MnRhPtGa (Pmmm) | DFT-r2SCAN | DOS at EF 0.28 per eV per atom
LaAu2In2 (P4/nmm) | DFT-r2SCAN | DOS at EF 0.55 per eV per atom
Pd3Pt12Ga (P4/mmm) | DFT-r2SCAN | DOS at EF 1.34 per eV per atom
SrScPd2 (P4/mmm) | DFT-r2SCAN | DOS at EF 0.58 per eV per atom
Sr5AuIn4 (P4/mmm) | DFT-r2SCAN | DOS at EF 0.56 per eV per atom
ScNi3As2 (C2/m) | DFT-r2SCAN | DOS at EF 0.52 per eV per atom
PdAu3Zn8 (P1) | DFT-r2SCAN | DOS at EF 0.25 per eV per atom
Ta2PtGa3 (P63/mmc) | DFT-r2SCAN | DOS at EF 0.30 per eV per atom
Sc5TaIr6 (Immm) | DFT-r2SCAN | DOS at EF 0.29 per eV per atom
LaIrInGa4 (P4/mmm) | DFT-r2SCAN | DOS at EF 0.30 per eV per atom
Cu14AgGa (Amm2) | DFT-r2SCAN | DOS at EF 0.29 per eV per atom
Co8Ir (I4/mmm) | DFT-r2SCAN | DOS at EF 0.71 per eV per atom
Zn5Ga3 (I-4m2) | DFT-r2SCAN | DOS at EF 0.27 per eV per atom
YAu2Al5 (Immm) | DFT-r2SCAN | DOS at EF 0.26 per eV per atom
Ba4AuI2Cl (P2/m) | r2SCAN+rVV10 | DOS at EF 0.73 per eV per atom
ScNi5 (F-43m) | DFT-r2SCAN | DOS at EF 1.06 per eV per atom
Sr2Pd3CuAl4 (P-4m2) | DFT-r2SCAN | DOS at EF 0.51 per eV per atom
Sc4Sb2AsTe (P2/m) | DFT-r2SCAN | DOS at EF 0.29 per eV per atom
SrSn2As2 (R-3m) | r2SCAN+rVV10 | DOS at EF 0.017 per eV per atom
GdRu2Si2 (I4/mmm) | DFT-r2SCAN | DOS at EF 0.46 per eV per atom
YCo3Ga2 (P-62m) | DFT-r2SCAN | DOS at EF 0.57 per eV per atom
V2CrAl (P4/mmm) | DFT-r2SCAN | DOS at EF 0.44 per eV per atom
Ca5Au3 (I4/mcm) | DFT-r2SCAN | DOS at EF 0.56 per eV per atom
Sc2Ni17C3 (R-3m) | DFT-r2SCAN | DOS at EF 0.77 per eV per atom
Sr2RhPtIn4 (Amm2) | DFT-r2SCAN | DOS at EF 0.42 per eV per atom
TiV3 (Fm-3m) | DFT-r2SCAN | DOS at EF 1.18 per eV per atom
BaFeRuO6 (P312) | r2SCAN+U | DOS at EF 0.15 per eV per atom
NiPtTe3 (R-3m) | r2SCAN+rVV10 | DOS at EF 0.37 per eV per atom
SrAgAlSn2 (I-4m2) | DFT-r2SCAN | DOS at EF 0.29 per eV per atom
Ag3Sn (Fm-3m) | DFT-r2SCAN | DOS at EF 0.22 per eV per atom
Pd2PtAg2Au2 (C2/m) | DFT-r2SCAN | DOS at EF 0.44 per eV per atom
MoPt3Si4 (Pnma) | DFT-r2SCAN | DOS at EF 0.20 per eV per atom